DFT results

* ruthenium nickel silicide RuNiSi2 (No. 123), (110) surface, 8.2 Å film: RPBE DOS within ~0.2 eV of EF 0.554 states/eV per atom
* Ba2TiNbS6 (P-3m1): GGA-PBEsol (remark: doubtful: the cell and its end members may not have kept one structure) E_mix (ref. BaTiS3 and BaNbS3, both P63/mmc) -20.51 meV/atom
* Si5C3 (No. 215), C(Si)[0] (next to 4 Si), 32-atom cell, Si-rich: GGA-PBEsol formation energy -3.2 eV
* CoFe, (001) film, about 8 Å thick ({110} on the underlying cubic axes), with Mn for the outermost Fe: GGA-PBEsol work function Φ 4.9 eV
* W3S5Te (Cm), sheet, 1 layer: LDA (remark: doubtful) electron affinity (EA) 3.6 eV
* tetragonal LiH2N, C(N), 25% C: LDA computed highest occupied to lowest unoccupied eigenvalue gap 0.695 eV
* PdTe2 (palladium ditelluride) (No. 164), (10-10) surface, 7.1 Å film: LDA DOS within ~0.2 eV of EF 0.263 states/eV per atom
* Hf3CN2(001) surface (No. 71), 19.3 Å film: r²SCAN mean distance to the closest neighbouring atom 2.236 Å, film thickness t from the outermost nuclear positions 17.57 Å, shortest nearest-neighbor distance 2.141 Å
* chalcopyrite AISe(110) surface (No. 122), 6.6 Å film: GGA-PBE computed band gap 1.3 eV [measured: bulk AgInSe2 (I-42d): band gap 1.18 eV]
* NiAs-type chromium monoantimonide(10-10) surface (No. 194), 10.3 Å film: LDA magnetic moment per atom 1.4 Bohr magnetons per atom
* SbSeI (antimony selenide iodide) (No. 62), Te(I), 12.5% Te: RPBE+D3(BJ) computed largest gap near EF 0.805 eV, computed highest occupied to lowest unoccupied eigenvalue gap 0.064 eV [measured: undoped SbSeI (Pnma): optical gap 1.63 eV (optical absorption)]
* yttrium tantalum niobium oxide Y2TaNbO8 (No. 5), N(O) (site 4 of 4), 1 in 16: rVV10 computed largest gap near EF 2.280 eV, computed highest occupied to lowest unoccupied eigenvalue gap 0.704 eV